Simulation summary

| formula | symmetry | case | functional | remark | result |
|---|---|---|---|---|---|
| CsCuF<sub>4</sub> | P4/mmm, No. 123 | - | DFT-r2SCAN | doubtful: two programs disagree under PBEsol | reflectivity R(λ = 589 nm) 6.111 %; optical extinction coefficient at a wavelength of 589 nm 0.460 |
| HfTiP | P-62m, No. 189 | -1% uniaxial strain along [11-20] | DFT-r2SCAN | - | reflectivity R(λ = 589 nm) 61.63 %; optical constant n at 589 nm 3.106; optical extinction coefficient at a wavelength of 589 nm 3.940; optical constant n at 193 nm 2.311; optical extinction coefficient at a wavelength of 193 nm 2.007 |
| Pt5NiPd4 | P4/mmm | on the lattice of Pt5NiCu4 | DFT-PBEsol | - | reflectivity R(λ = 589 nm) 78.85 %; optical constant n at 589 nm 1.918; optical extinction coefficient at a wavelength of 589 nm 5.269; optical constant n at 193 nm 1.089; optical extinction coefficient at a wavelength of 193 nm 1.481 |
| GaSb<sub>3</sub>S<sub>3</sub>Te<sub>3</sub> | Pm, No. 6 | -1% uniaxial strain along [010] | rev-vdW-DF2 | - | reflectivity R(λ = 589 nm) 59.44 %; optical constant n at 589 nm 4.454; optical extinction coefficient at a wavelength of 589 nm 3.765; optical constant n at 193 nm 1.322; optical extinction coefficient at a wavelength of 193 nm 1.689 |